Relaxed structures from a DFT study of the reaction PCl2* → PCl* + Cl* (decomposition of an adsorbed fragment; the group's Cl moves to a surface Si atom that is two bonds from its site, and its P atom bonds to a surface Si atom that is bonded to its site) at the two atoms of one dimer (Si-PCl2 and Si-Cl) on otherwise clean Si0.5Ge0.5(001)-2×1, strained to the lattice of Si (−2.0%)

They can include metastable forms and reference structures, such as a clean host or a free molecule. Learned potentials proposed many of the starting structures, and made any amorphous part.

A slab (Cl3Ge55H32PSi57), relaxed in r2SCAN+rVV10 with the first 64 atoms held:
148
Lattice="15.3748 0 0 0 15.3748 0 0 0 25" pbc="T T F"
H 1.922 0.803 6.033
H 5.766 0.766 6
H 9.609 0.803 6.033
H 13.453 0.766 6
H 1.922 3.04 6.033
H 9.609 3.04 6.033
H 5.766 3.078 6
H 13.453 3.078 6
H 1.922 4.647 6.033
H 5.766 4.647 6.033
H 9.609 4.61 6
H 13.453 4.61 6
H 1.922 6.884 6.033
H 5.766 6.884 6.033
H 9.609 6.921 6
H 13.453 6.921 6
H 1.922 8.453 6
H 5.766 8.453 6
H 9.609 8.453 6
H 13.453 8.491 6.033
H 13.453 10.728 6.033
H 1.922 10.765 6
H 5.766 10.765 6
H 9.609 10.765 6
H 1.922 12.335 6.033
H 5.766 12.335 6.033
H 9.609 12.297 6
H 13.453 12.335 6.033
H 1.922 14.571 6.033
H 5.766 14.571 6.033
H 9.609 14.609 6
H 13.453 14.571 6.033
Si 1.922 1.922 7.018
Ge 5.766 1.922 7.018
Si 9.609 1.922 7.018
Ge 13.453 1.922 7.018
Si 1.922 5.766 7.018
Si 5.766 5.766 7.018
Ge 9.609 5.766 7.018
Ge 13.453 5.766 7.018
Ge 1.922 9.609 7.018
Ge 5.766 9.609 7.018
Ge 9.609 9.609 7.018
Si 13.453 9.609 7.018
Si 1.922 13.453 7.018
Si 5.766 13.453 7.018
Ge 9.609 13.453 7.018
Si 13.453 13.453 7.018
Si 0 1.922 8.424
Ge 3.844 1.922 8.424
Si 7.687 1.922 8.424
Ge 11.531 1.922 8.424
Ge 0 5.766 8.424
Si 3.844 5.766 8.424
Ge 7.687 5.766 8.424
Ge 11.531 5.766 8.424
Ge 0 9.609 8.424
Si 3.844 9.609 8.424
Si 7.687 9.609 8.424
Si 11.531 9.609 8.424
Ge 0 13.453 8.424
Ge 3.844 13.453 8.424
Si 7.687 13.453 8.424
Si 11.531 13.453 8.424
Si 7.667 -0.001 9.794
Si 15.318 0.03 9.814
Ge 7.674 3.817 9.836
Si 11.6 3.846 9.833
Ge 15.329 3.814 9.842
Si 3.892 3.867 9.789
Ge 3.824 7.687 9.817
Ge 7.663 7.714 9.843
Ge 11.55 7.715 9.838
Si 15.347 7.686 9.822
Ge 3.876 11.506 9.832
Si 7.701 11.528 9.771
Si 11.563 11.534 9.776
Si 15.368 11.534 9.812
Ge 11.54 15.34 9.868
Ge 3.834 15.373 9.876
Si 1.848 0.029 11.148
Ge 1.975 3.811 11.143
Si 1.868 7.718 11.144
Si 1.907 11.513 11.118
Si 9.628 11.528 11.081
Ge 9.662 3.806 11.176
Si 9.606 7.719 11.16
Si 9.55 15.338 11.17
Si 13.465 0.006 11.3
Ge 5.748 3.841 11.318
Si 13.444 3.828 11.31
Ge 5.733 7.7 11.332
Ge 13.48 7.711 11.321
Ge 5.834 11.536 11.286
Ge 13.474 11.547 11.27
Ge 5.791 15.365 11.325
Si 9.663 9.638 12.442
Si 1.922 1.895 12.527
Si 9.598 1.863 12.529
Ge 1.914 5.784 12.529
Ge 9.658 5.8 12.536
Si 1.907 9.632 12.468
Ge 1.906 13.448 12.493
Si 9.583 13.397 12.481
Si 13.441 1.92 12.689
Si 13.493 9.642 12.736
Si 13.495 13.482 12.703
Ge 5.719 1.92 12.82
Ge 13.487 5.739 12.783
Ge 5.736 5.77 12.812
Ge 5.732 9.631 12.799
Ge 5.796 13.433 12.826
Si 7.841 9.651 13.935
Ge 0.039 1.862 14.045
Si 0.1 9.543 14.001
Si 3.67 9.712 14.04
Ge 11.473 9.707 14.014
Ge 11.475 13.306 13.985
Ge 7.789 1.772 14.127
Si 3.686 2.004 14.089
Ge 11.473 2.053 14.067
Ge 7.777 5.829 14.146
Si 0.095 5.906 14.117
Si 3.74 13.28 14.08
Si 7.839 13.522 14.107
Si 0.046 13.564 14.067
Ge 3.743 5.646 14.214
Ge 11.468 5.702 14.157
Si 2.786 7.708 14.817
Si 0.949 11.559 14.782
Si 0.955 3.887 14.85
Si 8.763 11.545 14.905
Ge 2.852 15.315 14.885
Ge 10.558 15.348 14.871
Ge 8.791 3.804 15.003
Si 10.911 7.747 15.236
Si 8.521 7.824 15.214
Si 0.561 7.763 15.519
Si 8.276 15.297 15.62
Si 11.088 3.841 15.664
Ge 3.223 11.491 15.669
Ge 11.08 11.524 15.703
Ge 0.471 15.364 15.691
Ge 3.214 3.754 15.756
Cl 5.665 8.015 16.828
Cl 11.559 7.847 17.213
P 7.681 8.056 17.349
Cl 8.008 10.102 17.583

A slab (Cl3Ge55H35PSi57, net moment 1 μB), relaxed in r2SCAN+rVV10 with the first 64 atoms held:
151
Lattice="15.3748 0 0 0 15.3748 0 0 0 25" pbc="T T F"
H 1.922 0.803 6.033
H 5.766 0.766 6
H 9.609 0.803 6.033
H 13.453 0.766 6
H 1.922 3.04 6.033
H 9.609 3.04 6.033
H 5.766 3.078 6
H 13.453 3.078 6
H 1.922 4.647 6.033
H 5.766 4.647 6.033
H 9.609 4.61 6
H 13.453 4.61 6
H 1.922 6.884 6.033
H 5.766 6.884 6.033
H 9.609 6.921 6
H 13.453 6.921 6
H 1.922 8.453 6
H 5.766 8.453 6
H 9.609 8.453 6
H 13.453 8.491 6.033
H 13.453 10.728 6.033
H 1.922 10.765 6
H 5.766 10.765 6
H 9.609 10.765 6
H 1.922 12.335 6.033
H 5.766 12.335 6.033
H 9.609 12.297 6
H 13.453 12.335 6.033
H 1.922 14.571 6.033
H 5.766 14.571 6.033
H 9.609 14.609 6
H 13.453 14.571 6.033
Si 1.922 1.922 7.018
Ge 5.766 1.922 7.018
Si 9.609 1.922 7.018
Ge 13.453 1.922 7.018
Si 1.922 5.766 7.018
Si 5.766 5.766 7.018
Ge 9.609 5.766 7.018
Ge 13.453 5.766 7.018
Ge 1.922 9.609 7.018
Ge 5.766 9.609 7.018
Ge 9.609 9.609 7.018
Si 13.453 9.609 7.018
Si 1.922 13.453 7.018
Si 5.766 13.453 7.018
Ge 9.609 13.453 7.018
Si 13.453 13.453 7.018
Si 0 1.922 8.424
Ge 3.844 1.922 8.424
Si 7.687 1.922 8.424
Ge 11.531 1.922 8.424
Ge 0 5.766 8.424
Si 3.844 5.766 8.424
Ge 7.687 5.766 8.424
Ge 11.531 5.766 8.424
Ge 0 9.609 8.424
Si 3.844 9.609 8.424
Si 7.687 9.609 8.424
Si 11.531 9.609 8.424
Ge 0 13.453 8.424
Ge 3.844 13.453 8.424
Si 7.687 13.453 8.424
Si 11.531 13.453 8.424
Si 7.671 0.001 9.794
Si 15.326 0.028 9.811
Ge 7.68 3.818 9.835
Ge 15.332 3.813 9.843
Si 3.882 3.863 9.778
Si 11.593 3.85 9.837
Ge 3.823 7.688 9.814
Ge 7.661 7.713 9.848
Ge 11.55 7.719 9.842
Si 15.354 7.686 9.822
Ge 3.87 11.507 9.828
Si 7.707 11.526 9.775
Si 11.551 11.527 9.787
Si 15.366 11.534 9.817
Ge 11.547 15.345 9.86
Ge 3.835 15.372 9.87
Si 1.853 0.026 11.149
Ge 1.976 3.812 11.146
Si 1.871 7.714 11.15
Si 1.905 11.511 11.121
Si 9.622 11.509 11.114
Ge 9.661 3.84 11.192
Si 9.609 7.726 11.17
Si 9.566 15.36 11.162
Si 13.473 0.004 11.291
Ge 5.737 3.817 11.287
Si 13.442 3.823 11.307
Ge 5.725 7.699 11.33
Ge 13.488 7.711 11.316
Ge 5.83 11.545 11.271
Ge 13.465 11.546 11.277
Ge 5.787 15.363 11.315
Si 1.926 1.893 12.525
Si 9.567 1.888 12.52
Ge 1.925 5.783 12.545
Si 1.906 9.629 12.475
Si 9.601 9.608 12.502
Ge 1.909 13.446 12.497
Si 9.56 13.418 12.455
Ge 9.628 5.838 12.568
Si 13.453 1.912 12.683
Si 13.508 9.638 12.742
Si 13.509 13.486 12.707
Ge 5.715 1.909 12.808
Ge 5.734 5.737 12.761
Ge 13.517 5.738 12.774
Ge 5.743 9.647 12.776
Ge 5.793 13.439 12.816
Ge 0.048 1.865 14.044
Ge 11.462 1.974 14.023
Si 0.113 9.543 14.02
Si 7.797 9.64 13.996
Ge 11.466 9.6 13.998
Si 3.695 9.722 14.017
Ge 11.46 13.411 13.95
Ge 7.785 1.806 14.108
Si 3.689 1.99 14.083
Ge 7.753 5.808 14.088
Ge 11.486 5.776 14.12
Si 0.108 5.915 14.139
Si 3.747 13.268 14.081
Si 7.851 13.508 14.062
Si 0.054 13.572 14.079
Ge 3.784 5.607 14.207
Si 2.866 7.692 14.763
Si 0.958 11.565 14.788
Si 0.965 3.89 14.853
Ge 2.863 15.303 14.89
Ge 10.429 15.362 14.915
Si 8.371 11.547 15.228
Ge 8.421 3.822 15.323
Si 10.859 3.849 15.349
Ge 10.805 11.519 15.316
Si 7.833 7.782 15.426
Si 11.273 7.73 15.459
Si 0.667 7.765 15.506
Si 8.152 15.3 15.605
Ge 3.233 11.481 15.671
Ge 0.481 15.373 15.698
Ge 3.227 3.734 15.762
H 6.585 7.829 16.244
H 11.415 3.772 16.726
Cl 12.922 7.818 16.734
H 11.394 11.568 16.728
P 9.543 7.72 16.846
Cl 7.554 11.488 17.134
Cl 7.64 3.865 17.36

A slab (Cl3Ge55H32PSi57, net moment 2 μB), relaxed in r2SCAN+rVV10 with the first 64 atoms held:
148
Lattice="15.3748 0 0 0 15.3748 0 0 0 25" pbc="T T F"
H 1.922 0.803 6.033
H 5.766 0.766 6
H 9.609 0.803 6.033
H 13.453 0.766 6
H 1.922 3.04 6.033
H 9.609 3.04 6.033
H 5.766 3.078 6
H 13.453 3.078 6
H 1.922 4.647 6.033
H 5.766 4.647 6.033
H 9.609 4.61 6
H 13.453 4.61 6
H 1.922 6.884 6.033
H 5.766 6.884 6.033
H 9.609 6.921 6
H 13.453 6.921 6
H 1.922 8.453 6
H 5.766 8.453 6
H 9.609 8.453 6
H 13.453 8.491 6.033
H 13.453 10.728 6.033
H 1.922 10.765 6
H 5.766 10.765 6
H 9.609 10.765 6
H 1.922 12.335 6.033
H 5.766 12.335 6.033
H 9.609 12.297 6
H 13.453 12.335 6.033
H 1.922 14.571 6.033
H 5.766 14.571 6.033
H 9.609 14.609 6
H 13.453 14.571 6.033
Si 1.922 1.922 7.018
Ge 5.766 1.922 7.018
Si 9.609 1.922 7.018
Ge 13.453 1.922 7.018
Si 1.922 5.766 7.018
Si 5.766 5.766 7.018
Ge 9.609 5.766 7.018
Ge 13.453 5.766 7.018
Ge 1.922 9.609 7.018
Ge 5.766 9.609 7.018
Ge 9.609 9.609 7.018
Si 13.453 9.609 7.018
Si 1.922 13.453 7.018
Si 5.766 13.453 7.018
Ge 9.609 13.453 7.018
Si 13.453 13.453 7.018
Si 0 1.922 8.424
Ge 3.844 1.922 8.424
Si 7.687 1.922 8.424
Ge 11.531 1.922 8.424
Ge 0 5.766 8.424
Si 3.844 5.766 8.424
Ge 7.687 5.766 8.424
Ge 11.531 5.766 8.424
Ge 0 9.609 8.424
Si 3.844 9.609 8.424
Si 7.687 9.609 8.424
Si 11.531 9.609 8.424
Ge 0 13.453 8.424
Ge 3.844 13.453 8.424
Si 7.687 13.453 8.424
Si 11.531 13.453 8.424
Si 7.671 0.001 9.794
Si 15.325 0.029 9.81
Ge 7.688 3.822 9.844
Ge 15.332 3.811 9.836
Si 3.872 3.857 9.768
Si 11.585 3.856 9.845
Ge 3.819 7.69 9.811
Si 15.353 7.688 9.82
Ge 3.882 11.504 9.833
Si 7.707 11.527 9.773
Si 11.563 11.53 9.779
Si 15.372 11.534 9.816
Ge 7.669 7.712 9.852
Ge 11.541 7.717 9.85
Ge 11.546 15.344 9.86
Ge 3.834 15.372 9.87
Si 1.851 0.025 11.147
Ge 1.971 3.811 11.142
Si 1.87 7.715 11.149
Si 1.912 11.509 11.12
Si 9.633 11.533 11.093
Ge 9.661 3.864 11.233
Si 9.605 7.728 11.199
Si 9.567 15.37 11.163
Si 13.472 0.007 11.29
Ge 5.723 3.783 11.263
Si 13.444 3.815 11.293
Ge 5.723 7.693 11.319
Ge 13.486 7.712 11.313
Ge 5.841 11.527 11.287
Ge 13.472 11.544 11.275
Ge 5.786 15.351 11.313
Si 1.918 1.893 12.52
Si 9.562 1.892 12.533
Ge 1.91 5.782 12.538
Si 1.916 9.629 12.475
Si 9.622 9.65 12.484
Ge 1.91 13.445 12.495
Si 9.558 13.424 12.454
Si 13.445 1.915 12.682
Ge 5.675 5.708 12.705
Ge 13.515 5.725 12.747
Ge 9.629 5.864 12.657
Si 13.511 9.638 12.743
Si 13.516 13.488 12.698
Ge 5.711 1.894 12.808
Ge 5.759 9.617 12.796
Ge 5.794 13.43 12.819
Ge 11.471 13.434 13.941
Ge 0.04 1.863 14.04
Ge 11.468 2.033 14.043
Si 0.118 9.542 14.016
Si 7.835 9.648 14.004
Ge 11.473 9.627 14.005
Si 3.7 9.714 14.023
Ge 7.776 1.783 14.112
Si 3.681 1.986 14.076
Ge 7.617 5.729 14.106
Si 0.095 5.909 14.124
Si 3.747 13.265 14.082
Si 7.851 13.503 14.06
Si 0.056 13.571 14.077
Ge 3.765 5.592 14.195
Ge 11.554 5.838 14.179
Si 0.956 3.888 14.847
Si 2.864 7.681 14.756
Si 0.957 11.564 14.787
Ge 10.447 0.021 14.894
Ge 2.854 15.299 14.882
Si 8.221 7.685 15.204
Si 8.375 11.555 15.244
Ge 8.41 3.789 15.341
Ge 10.823 11.555 15.335
Si 10.843 3.907 15.367
Si 0.665 7.755 15.492
Si 11.34 7.798 15.519
Si 8.175 15.284 15.609
Ge 3.233 11.478 15.671
Ge 0.473 15.373 15.695
Ge 3.218 3.726 15.76
P 9.611 7.136 16.708
Cl 12.976 8.054 16.789
Cl 7.517 11.51 17.129
Cl 7.562 3.768 17.349

A slab (Cl3Ge55H32PSi57), relaxed in r2SCAN+rVV10 with the first 64 atoms held:
148
Lattice="15.3748 0 0 0 15.3748 0 0 0 25" pbc="T T F"
H 1.922 0.803 6.033
H 5.766 0.766 6
H 9.609 0.803 6.033
H 13.453 0.766 6
H 1.922 3.04 6.033
H 9.609 3.04 6.033
H 5.766 3.078 6
H 13.453 3.078 6
H 1.922 4.647 6.033
H 5.766 4.647 6.033
H 9.609 4.61 6
H 13.453 4.61 6
H 1.922 6.884 6.033
H 5.766 6.884 6.033
H 9.609 6.921 6
H 13.453 6.921 6
H 1.922 8.453 6
H 5.766 8.453 6
H 9.609 8.453 6
H 13.453 8.491 6.033
H 13.453 10.728 6.033
H 1.922 10.765 6
H 5.766 10.765 6
H 9.609 10.765 6
H 1.922 12.335 6.033
H 5.766 12.335 6.033
H 9.609 12.297 6
H 13.453 12.335 6.033
H 1.922 14.571 6.033
H 5.766 14.571 6.033
H 9.609 14.609 6
H 13.453 14.571 6.033
Si 1.922 1.922 7.018
Ge 5.766 1.922 7.018
Si 9.609 1.922 7.018
Ge 13.453 1.922 7.018
Si 1.922 5.766 7.018
Si 5.766 5.766 7.018
Ge 9.609 5.766 7.018
Ge 13.453 5.766 7.018
Ge 1.922 9.609 7.018
Ge 5.766 9.609 7.018
Ge 9.609 9.609 7.018
Si 13.453 9.609 7.018
Si 1.922 13.453 7.018
Si 5.766 13.453 7.018
Ge 9.609 13.453 7.018
Si 13.453 13.453 7.018
Si 0 1.922 8.424
Ge 3.844 1.922 8.424
Si 7.687 1.922 8.424
Ge 11.531 1.922 8.424
Ge 0 5.766 8.424
Si 3.844 5.766 8.424
Ge 7.687 5.766 8.424
Ge 11.531 5.766 8.424
Ge 0 9.609 8.424
Si 3.844 9.609 8.424
Si 7.687 9.609 8.424
Si 11.531 9.609 8.424
Ge 0 13.453 8.424
Ge 3.844 13.453 8.424
Si 7.687 13.453 8.424
Si 11.531 13.453 8.424
Si 15.317 0.027 9.809
Ge 15.329 3.82 9.838
Si 3.891 3.875 9.792
Ge 3.831 7.679 9.814
Ge 7.666 7.709 9.845
Ge 11.574 7.701 9.821
Si 15.362 7.685 9.815
Si 0.002 11.535 9.806
Ge 3.862 11.51 9.817
Si 7.695 11.539 9.772
Si 11.578 11.55 9.765
Si 7.671 15.372 9.803
Ge 7.657 3.813 9.854
Si 11.565 3.844 9.862
Ge 11.523 15.335 9.878
Ge 3.845 15.37 9.884
Si 1.848 0.03 11.143
Ge 1.972 3.818 11.145
Si 1.878 7.717 11.143
Si 9.635 7.673 11.124
Si 1.907 11.513 11.119
Si 9.643 11.558 11.054
Ge 9.618 3.844 11.246
Si 9.537 15.318 11.21
Si 13.46 0.004 11.292
Ge 5.732 3.876 11.342
Si 13.438 3.853 11.296
Ge 5.731 7.666 11.331
Ge 13.498 7.712 11.3
Ge 5.808 11.524 11.259
Ge 13.485 11.544 11.255
Ge 5.806 15.355 11.35
Si 9.715 9.632 12.299
Si 1.911 1.896 12.519
Ge 1.909 5.79 12.539
Si 1.92 9.63 12.466
Ge 1.889 13.452 12.49
Si 9.564 1.827 12.589
Si 13.474 1.939 12.648
Ge 9.562 5.843 12.627
Si 9.522 13.389 12.563
Ge 5.726 9.617 12.747
Si 13.508 9.637 12.708
Si 13.499 13.473 12.692
Ge 5.686 1.932 12.811
Ge 13.483 5.76 12.78
Ge 5.766 13.393 12.836
Ge 5.799 5.788 12.89
Si 7.903 9.621 13.688
Ge 11.471 9.716 13.923
Ge 0.041 1.883 14.039
Ge 11.515 2.1 13.998
Si 0.103 9.548 13.982
Si 3.688 9.707 14.034
Ge 11.49 13.274 13.989
Si 3.664 2.004 14.087
Ge 11.458 5.821 14.139
Si 0.086 5.934 14.128
Si 3.711 13.262 14.085
Si 0.033 13.581 14.066
Ge 7.709 2.073 14.176
Ge 3.753 5.642 14.216
Si 7.752 13.196 14.208
Ge 7.797 5.812 14.346
Si 2.797 7.706 14.814
Si 0.927 11.571 14.759
Si 0.943 3.913 14.852
Ge 2.843 15.309 14.88
Si 8.435 15.325 14.869
Ge 10.804 15.372 14.88
Si 10.845 7.839 15.221
Si 8.459 8.015 15.26
Si 8.546 11.187 15.266
Si 10.767 3.908 15.365
Si 0.571 7.788 15.525
Ge 11.015 11.456 15.622
Ge 0.458 0.007 15.686
Ge 3.184 11.479 15.663
Ge 3.2 3.755 15.754
Ge 8.317 3.864 15.826
Cl 5.872 9.523 16.804
P 7.966 9.601 16.975
Cl 11.609 7.978 17.15
Cl 11.812 3.747 17.162

A slab (Cl3Ge55H32PSi57), relaxed in r2SCAN+rVV10 with the first 64 atoms held:
148
Lattice="15.3748 0 0 0 15.3748 0 0 0 25" pbc="T T F"
H 1.922 0.803 6.033
H 5.766 0.766 6
H 9.609 0.803 6.033
H 13.453 0.766 6
H 1.922 3.04 6.033
H 9.609 3.04 6.033
H 5.766 3.078 6
H 13.453 3.078 6
H 1.922 4.647 6.033
H 5.766 4.647 6.033
H 9.609 4.61 6
H 13.453 4.61 6
H 1.922 6.884 6.033
H 5.766 6.884 6.033
H 9.609 6.921 6
H 13.453 6.921 6
H 1.922 8.453 6
H 5.766 8.453 6
H 9.609 8.453 6
H 13.453 8.491 6.033
H 13.453 10.728 6.033
H 1.922 10.765 6
H 5.766 10.765 6
H 9.609 10.765 6
H 1.922 12.335 6.033
H 5.766 12.335 6.033
H 9.609 12.297 6
H 13.453 12.335 6.033
H 1.922 14.571 6.033
H 5.766 14.571 6.033
H 9.609 14.609 6
H 13.453 14.571 6.033
Si 1.922 1.922 7.018
Ge 5.766 1.922 7.018
Si 9.609 1.922 7.018
Ge 13.453 1.922 7.018
Si 1.922 5.766 7.018
Si 5.766 5.766 7.018
Ge 9.609 5.766 7.018
Ge 13.453 5.766 7.018
Ge 1.922 9.609 7.018
Ge 5.766 9.609 7.018
Ge 9.609 9.609 7.018
Si 13.453 9.609 7.018
Si 1.922 13.453 7.018
Si 5.766 13.453 7.018
Ge 9.609 13.453 7.018
Si 13.453 13.453 7.018
Si 0 1.922 8.424
Ge 3.844 1.922 8.424
Si 7.687 1.922 8.424
Ge 11.531 1.922 8.424
Ge 0 5.766 8.424
Si 3.844 5.766 8.424
Ge 7.687 5.766 8.424
Ge 11.531 5.766 8.424
Ge 0 9.609 8.424
Si 3.844 9.609 8.424
Si 7.687 9.609 8.424
Si 11.531 9.609 8.424
Ge 0 13.453 8.424
Ge 3.844 13.453 8.424
Si 7.687 13.453 8.424
Si 11.531 13.453 8.424
Si 15.314 0.024 9.809
Ge 7.658 3.82 9.839
Ge 15.324 3.816 9.84
Si 3.893 3.872 9.796
Si 11.577 3.854 9.845
Ge 3.819 7.681 9.806
Ge 7.666 7.706 9.846
Ge 11.567 7.696 9.829
Si 15.361 7.686 9.813
Si 0.005 11.536 9.812
Ge 3.879 11.512 9.828
Si 7.702 11.533 9.769
Si 11.587 11.547 9.759
Si 7.67 15.373 9.811
Ge 11.513 15.34 9.888
Ge 3.837 15.366 9.882
Si 9.654 11.575 11.037
Si 1.843 0.022 11.144
Ge 1.969 3.814 11.143
Si 1.875 7.717 11.144
Si 9.625 7.701 11.145
Si 1.916 11.512 11.121
Ge 9.628 3.835 11.202
Si 9.527 15.314 11.237
Si 13.433 3.835 11.304
Ge 5.747 3.853 11.342
Ge 5.72 7.701 11.312
Ge 13.499 7.722 11.298
Ge 5.829 11.548 11.281
Ge 13.486 11.552 11.262
Ge 5.793 15.33 11.345
Si 13.458 15.363 11.29
Si 9.739 9.659 12.312
Si 1.911 1.892 12.514
Ge 1.908 5.785 12.535
Si 1.928 9.629 12.47
Ge 1.893 13.447 12.501
Si 9.587 1.894 12.552
Ge 9.589 5.812 12.615
Si 9.532 13.361 12.561
Si 13.465 1.912 12.654
Si 13.513 9.642 12.713
Si 13.468 13.476 12.715
Ge 5.683 1.903 12.809
Ge 5.734 5.802 12.838
Ge 13.51 5.761 12.76
Ge 5.74 9.629 12.757
Ge 5.818 13.407 12.887
Si 7.922 9.676 13.692
Ge 11.487 9.729 13.948
Ge 0.039 1.878 14.036
Ge 11.507 1.931 14.021
Si 0.112 9.558 13.98
Si 3.697 9.715 14.041
Ge 11.46 13.215 14.019
Ge 7.733 1.76 14.132
Si 3.659 1.989 14.082
Ge 11.497 5.824 14.128
Si 0.093 5.938 14.132
Si 3.73 13.267 14.091
Si 0.021 13.586 14.068
Ge 3.734 5.647 14.222
Si 7.843 13.323 14.24
Ge 7.708 6.002 14.292
Si 0.941 3.909 14.844
Si 2.799 7.719 14.822
Si 0.929 11.584 14.763
Ge 2.83 15.298 14.887
Ge 10.549 15.264 14.879
Ge 8.475 3.849 15.108
Si 10.886 7.833 15.23
Si 10.907 3.845 15.286
Si 8.513 8.098 15.277
Si 8.549 11.249 15.269
Si 0.571 7.798 15.525
Si 8.275 15.255 15.571
Ge 0.448 0.008 15.691
Ge 11.027 11.43 15.713
Ge 3.187 11.487 15.668
Ge 3.199 3.744 15.751
Cl 5.863 9.509 16.799
P 7.955 9.661 16.979
Cl 11.647 7.924 17.159
Cl 11.53 3.739 17.255

A slab (Cl3Ge55H32PSi57), relaxed in r2SCAN+rVV10 with the first 64 atoms held:
148
Lattice="15.3748 0 0 0 15.3748 0 0 0 25" pbc="T T F"
H 1.922 0.803 6.033
H 5.766 0.766 6
H 9.609 0.803 6.033
H 13.453 0.766 6
H 1.922 3.04 6.033
H 9.609 3.04 6.033
H 5.766 3.078 6
H 13.453 3.078 6
H 1.922 4.647 6.033
H 5.766 4.647 6.033
H 9.609 4.61 6
H 13.453 4.61 6
H 1.922 6.884 6.033
H 5.766 6.884 6.033
H 9.609 6.922 6
H 13.453 6.922 6
H 1.922 8.453 6
H 5.766 8.453 6
H 9.609 8.453 6
H 13.453 8.491 6.033
H 13.453 10.728 6.033
H 1.922 10.765 6
H 5.766 10.765 6
H 9.609 10.765 6
H 1.922 12.335 6.033
H 5.766 12.335 6.033
H 9.609 12.297 6
H 13.453 12.335 6.033
H 1.922 14.571 6.033
H 5.766 14.571 6.033
H 9.609 14.609 6
H 13.453 14.571 6.033
Si 1.922 1.922 7.018
Ge 5.766 1.922 7.018
Si 9.609 1.922 7.018
Ge 13.453 1.922 7.018
Si 1.922 5.766 7.018
Si 5.766 5.766 7.018
Ge 9.609 5.766 7.018
Ge 13.453 5.766 7.018
Ge 1.922 9.609 7.018
Ge 5.766 9.609 7.018
Ge 9.609 9.609 7.018
Si 13.453 9.609 7.018
Si 1.922 13.453 7.018
Si 5.766 13.453 7.018
Ge 9.609 13.453 7.018
Si 13.453 13.453 7.018
Si 0 1.922 8.424
Ge 3.844 1.922 8.424
Si 7.687 1.922 8.424
Ge 11.531 1.922 8.424
Ge 0 5.766 8.424
Si 3.844 5.766 8.424
Ge 7.687 5.766 8.424
Ge 11.531 5.766 8.424
Ge 0 9.609 8.424
Si 3.844 9.609 8.424
Si 7.687 9.609 8.424
Si 11.531 9.609 8.424
Ge 0 13.453 8.424
Ge 3.844 13.453 8.424
Si 7.687 13.453 8.424
Si 11.531 13.453 8.424
Si 7.667 0.003 9.803
Si 15.314 0.028 9.815
Ge 7.669 3.816 9.827
Si 11.626 3.831 9.806
Ge 15.345 3.813 9.84
Si 3.882 3.857 9.773
Ge 3.817 7.697 9.806
Ge 7.664 7.715 9.842
Ge 11.565 7.736 9.826
Si 15.358 7.691 9.819
Ge 3.881 11.499 9.845
Si 7.698 11.524 9.785
Si 11.536 11.523 9.802
Si 15.355 11.532 9.821
Ge 3.838 0.001 9.883
Ge 11.522 15.351 9.882
Si 1.845 0.026 11.148
Ge 9.688 3.765 11.111
Si 1.874 7.712 11.148
Si 9.624 7.767 11.138
Si 1.9 11.511 11.12
Si 9.598 11.505 11.14
Si 9.534 0.007 11.21
Ge 1.984 3.814 11.151
Si 13.459 0.001 11.303
Ge 5.724 3.807 11.287
Si 13.456 3.819 11.294
Ge 5.718 7.723 11.309
Ge 13.493 7.73 11.309
Ge 5.844 11.513 11.319
Ge 13.454 11.541 11.29
Ge 5.796 15.372 11.343
Ge 9.79 5.787 12.359
Si 1.91 1.892 12.525
Ge 1.961 5.787 12.55
Si 1.892 9.628 12.468
Ge 1.898 13.445 12.497
Si 9.576 13.421 12.485
Si 9.525 1.925 12.587
Si 9.574 9.61 12.557
Si 13.443 1.919 12.684
Ge 13.565 5.745 12.732
Ge 5.707 5.762 12.706
Si 13.482 13.482 12.723
Si 13.465 9.635 12.767
Ge 5.785 13.43 12.831
Ge 5.726 1.925 12.853
Ge 5.757 9.603 12.855
Ge 7.866 5.765 13.729
Ge 11.455 1.981 14.032
Ge 11.538 5.792 14.045
Si 0.093 9.537 14.01
Si 3.66 9.699 14.032
Ge 11.456 13.306 14.014
Ge 0.035 1.864 14.051
Si 3.673 1.992 14.081
Si 0.129 5.911 14.121
Ge 11.428 9.671 14.063
Si 3.732 13.27 14.088
Si 7.835 13.506 14.096
Si 0.041 13.566 14.076
Ge 3.809 5.632 14.244
Si 7.778 9.495 14.192
Ge 7.759 1.899 14.255
Si 2.809 7.686 14.816
Si 0.94 11.558 14.786
Si 0.966 3.886 14.853
Si 8.744 11.509 14.896
Ge 2.844 15.306 14.892
Ge 10.494 15.329 14.904
Si 10.859 3.909 15.297
Si 8.481 7.458 15.276
Si 10.86 7.696 15.265
Ge 8.429 4.077 15.375
Si 0.582 7.759 15.532
Si 8.231 15.304 15.632
Ge 3.211 11.477 15.669
Ge 11.031 11.516 15.715
Ge 0.463 15.367 15.699
Ge 3.226 3.734 15.761
P 7.458 5.904 16.655
Cl 11.716 3.829 17.178
Cl 11.607 7.733 17.195
Cl 8.125 6.019 18.622
